Computed values

| formula | space group | functional | volume [Å3/atom] |
|---|---|---|---|
| ordered InAs0.4Sb0.6 | Imm2, orthorhombic | LDA | 31 |
| MoPd4 | R-3m | WC | 15 |
| Ni2MoNbTi4 | P4/mmm, tetragonal | r²SCAN+rVV10 | 15 |
| CaLuCuS3 | Cmcm | MACE-MPA-0 (machine-learned potential) | 20 |